DFT results

compound, case, theory, remark, result
(101̄4)-oriented NiCl₂ surface, "ligand transfer Cl* + Sn(acac)2 → acac* + SnCl(acac), which hands acac to a top Ni atom (originally bonded to 5 Cl), 1.44 nm² cell", r²SCAN+rVV10, crowded by its periodic images, ZPE correction to E_ads before reaction 0 eV
H-terminated Si(110) except at the reaction site, "reaction Si3H8(g) → SiH(SiH3)2* + H* (dissociative adsorption) at two top atoms that face each other across a trough (bare Si and bare Si), 1.25 nm² cell", r²SCAN+rVV10, -, ZPE(adsorbed state before reaction) − ZPE(separated reactants) -0.02 eV; zero-point energy correction to the reaction energy from the separated reactants to the product 0.02 eV
"fluorinated α-Al2O3(0001), with 10.2 F per nm²", "ligand transfer F* + SnCl4 → Cl* + SnFCl3, which hands Cl to a top Al atom (originally bonded to 2 O and 2 F), 1.37 nm² cell", r²SCAN+rVV10, the starting site has a lower form, ZPE correction to E_ads before reaction 0.02 eV; ZPE correction to the reaction energy (separated reactants → separated products) -0.01 eV